DFT results

[transition-state theory on optB88-vdW//r2SCAN+rVV10] F-terminated amorphous HfO₂ (6.7 F nm⁻²), reaction Ru(dmbd)(CO)3 → Ru(dmbd)(CO)2* + CO (Ru(dmbd)(CO)3 = tricarbonyl(2,3-dimethylbutadiene)ruthenium), 1.19 nm² supercell, gas pressure 10 Pa (remark: r2SCAN+rVV10 missed its lab check on sticking probabilities; one patch of a glass that a learned potential made; the slab has a lower form): log₁₀ of the net reaction rate per surface site (s⁻¹) at 150 °C, side reactions ignored = -3.0, log₁₀ of the net reaction rate per surface site (s⁻¹) at 250 °C, side reactions ignored = -2.8, log₁₀ of the net reaction rate per surface site (s⁻¹) at 350 °C, side reactions ignored = -2.6, log₁₀ of the net reaction rate per surface site (s⁻¹) at 450 °C, side reactions ignored = -2.4
[transition-state theory on optB88-vdW//r2SCAN+rVV10] amorphous SiO2 with 4.1 OH per nm², reaction O-H* + Mo(MeCp)(CO)2(NO) → O-Mo(CO)2(NO)* + MeCpH (Mo(MeCp)(CO)2(NO) = dicarbonyl(methylcyclopentadienyl)(nitrosyl)molybdenum) at a full inhibitor layer of (dimethylamino)trimethylsilane (bound by SiMe3(NMe2) + H* → SiC3H9* + C2H7N; 2.8 per nm²), 1.45 nm² cell, gas at 10 Pa (remark: not checked against measurements; a higher saddle may lie on the way; a structure isn't fully relaxed; from a constrained structure, not a true saddle; one patch of a glass that a learned potential made; the slab has a lower form; with estimated vibrations): log₁₀ of the net reaction rate per surface site (s⁻¹) at 150 °C, side reactions ignored = -35.4, log₁₀ of the net reaction rate per surface site (s⁻¹) at 250 °C, side reactions ignored = -28.9, log₁₀ of the net reaction rate per surface site (s⁻¹) at 350 °C, side reactions ignored = -24.4
[transition-state theory on HSE06-D3(BJ)//r2SCAN+rVV10] amorphous Si₃N₄ with 4.3 NH₂ and 4.3 NH per 100 Å² of surface, reaction CCTBA → Co2(CO)5(C6H10)* + CO (CCTBA = dicobalt hexacarbonyl tert-butylacetylene), 1.16 nm² supercell, gas pressure 10 Pa (remark: r2SCAN+rVV10 missed its lab check on sticking probabilities; a lower, reacted state exists; its edge-sharing tetrahedra may be unusually reactive; its electronic state is in doubt; one patch of a glass that a learned potential made; the adsorbed and transition states count from slightly different forms of the surface; the reference surface relaxed to a lower form; the slab has a lower form): log₁₀ of the net reaction rate per surface site (s⁻¹) at 150 °C, side reactions ignored = -4.3, log₁₀ of the net reaction rate per surface site (s⁻¹) at 250 °C, side reactions ignored = -3.6, log₁₀ of the net reaction rate per surface site (s⁻¹) at 350 °C, side reactions ignored = -3.0, log₁₀ of the net reaction rate per surface site (s⁻¹) at 450 °C, side reactions ignored = -2.6
[transition-state theory on optB88-vdW//r2SCAN+rVV10] bare a-Al₂O₃, reaction Hf(OtBu)4 → Hf(OtBu)3* + OtBu* (Hf(OtBu)4 = tetrakis(tert-butoxo)hafnium), 1.11 nm² supercell, gas pressure 10 Pa (remark: r2SCAN+rVV10 missed its lab check on sticking probabilities; an upper limit; crowded by its periodic images; no saddle was found; one patch of a glass that a learned potential made): log₁₀ of the net reaction rate per surface site (s⁻¹) at 150 °C, side reactions ignored = 4.1, log₁₀ of the net reaction rate per surface site (s⁻¹) at 250 °C, side reactions ignored = 4.0, log₁₀ of the net reaction rate per surface site (s⁻¹) at 350 °C, side reactions ignored = 4.0, log₁₀ of the net reaction rate per surface site (s⁻¹) at 450 °C, side reactions ignored = 4.0